First-principles data

Q: What does r²SCAN give for NaAlB14 (space group Imma)?
A: The closest B–B contact distance is 1.75 Å, the nearest-neighbour Al–B distance is 2.08 Å and the nearest-neighbour Na–B distance is 2.51 Å.

Task: estimate the r²SCAN result for Y3NiPdCuAl3 (space group P-6, #174).
Answer: nearest-neighbour Ni–Al distance 2.56 Å, nearest-neighbour Cu–Al distance 2.78 Å, nearest-neighbour Pd–Al distance 2.79 Å and nearest-neighbour Y–Ni distance 2.87 Å

Task: estimate the r²SCAN result for YPtAl11 (space group C2/m).
Answer: closest Al–Al contact distance 2.59 Å, nearest-neighbour Pt–Al distance 2.59 Å and nearest-neighbour Y–Al distance 3.26 Å

Task: estimate the r²SCAN result for La2H4S (space group R-3m, #166).
Answer: nearest-neighbour La–H distance 2.33 Å and nearest-neighbour H–S distance 3.00 Å

Task: estimate the r²SCAN result for La2RuGa2Ge4 (space group I4/mmm, #139).
Answer: nearest-neighbour Ru–Ge distance 2.53 Å, nearest-neighbour Ru–Ga distance 2.55 Å and nearest-neighbour La–Ge distance 3.18 Å

Q: What does r²SCAN give for scheelite ErVO4?
A: The nearest-neighbour V–O distance is 1.72 Å and the nearest-neighbour Er–O distance is 2.32 Å.

Q: What does r²SCAN give for CrCoPt6 (space group P4/mmm, #123)?
A: The nearest-neighbour Co–Pt distance is 2.73 Å, the closest Pt–Pt contact distance is 2.73 Å and the nearest-neighbour Cr–Pt distance is 2.74 Å.

Q: What does r²SCAN give for Ti2Mn2C3 (space group C2/m, #12)?
A: The nearest-neighbour Mn–C distance is 1.99 Å and the nearest-neighbour Ti–C distance is 2.09 Å.

Task: estimate the r²SCAN+rVV10 result for NaAgCd2Cl6 (space group C2/c, #15).
Answer: nearest-neighbour Cd–Cl distance 2.43 Å, nearest-neighbour Ag–Cl distance 2.67 Å and nearest-neighbour Na–Cl distance 2.75 Å

Q: What does r²SCAN give for Y3Ni8Al (space group R3m, #160)?
A: The closest Ni–Ni contact distance is 2.42 Å, the nearest-neighbour Ni–Al distance is 2.72 Å and the nearest-neighbour Y–Ni distance is 2.78 Å.

Q: What does r²SCAN give for Na6UO6 (space group R-3, #148)?
A: The nearest-neighbour U–O distance is 2.11 Å and the nearest-neighbour Na–O distance is 2.29 Å.

Q: What does r²SCAN give for CuAu12Zn3 (space group P4/mmm)?
A: The closest Au–Au contact distance is 2.83 Å, the nearest-neighbour Cu–Au distance is 2.83 Å and the nearest-neighbour Au–Zn distance is 2.84 Å.

Task: estimate the r²SCAN result for CaMg3Ge2 (space group C2/m).
Answer: closest Ge–Ge contact distance 2.58 Å, nearest-neighbour Mg–Ge distance 2.69 Å and nearest-neighbour Ca–Ge distance 3.14 Å

Task: estimate the r²SCAN result for ZrTi2Cu (space group Immm).
Answer: nearest-neighbour Ti–Cu distance 2.68 Å and nearest-neighbour Zr–Cu distance 2.79 Å

Q: What does r²SCAN give for Ca3Al2Ge3 (space group Cmcm, #63)?
A: The nearest-neighbour Al–Ge distance is 2.57 Å and the nearest-neighbour Ca–Ge distance is 2.91 Å.

Q: What does r²SCAN+U give for Na2MnCr2O6 (space group C2/m, #12)?
A: The nearest-neighbour Mn–O distance is 1.91 Å, the nearest-neighbour Cr–O distance is 1.99 Å and the nearest-neighbour Na–O distance is 2.36 Å.

Q: What does r²SCAN give for Fe4Co (space group Fmmm, #69)?
A: The nearest-neighbour Fe–Co distance is 2.44 Å and the closest Fe–Fe contact distance is 2.47 Å.

Task: estimate the r²SCAN result for Nb5Al2Sb (space group I4/mcm, #140).
Answer: closest Al–Al contact distance 2.54 Å, nearest-neighbour Nb–Al distance 2.67 Å and nearest-neighbour Nb–Sb distance 2.84 Å

Task: estimate the r²SCAN result for BaCaAg3 (space group Cmcm, #63).
Answer: closest Ag–Ag contact distance 2.80 Å, nearest-neighbour Ca–Ag distance 3.13 Å and nearest-neighbour Ba–Ag distance 3.48 Å

Task: estimate the r²SCAN result for NiIr5 (space group Cm, #8).
Answer: closest Ir–Ir contact distance 2.64 Å and nearest-neighbour Ni–Ir distance 2.65 Å

Task: estimate the r²SCAN result for Ag6InSb (space group P4/mmm, #123).
Answer: closest Ag–Ag contact distance 2.96 Å, nearest-neighbour Ag–In distance 2.96 Å and nearest-neighbour Ag–Sb distance 2.97 Å

Task: estimate the r²SCAN result for Sc11Rh4Ga9 (space group Cmmm, #65).
Answer: nearest-neighbour Sc–Rh distance 2.57 Å, nearest-neighbour Rh–Ga distance 2.72 Å and nearest-neighbour Sc–Ga distance 2.89 Å

Q: What does r²SCAN give for Ti3Pt2Ga3 (space group P-62m, #189)?
A: The nearest-neighbour Ti–Pt distance is 2.66 Å and the nearest-neighbour Ti–Ga distance is 2.79 Å.

Q: What does r²SCAN give for Li2LaAlH8 (space group P-1, #2)?
A: The nearest-neighbour Al–H distance is 1.69 Å, the nearest-neighbour Li–H distance is 1.81 Å and the nearest-neighbour La–H distance is 2.39 Å.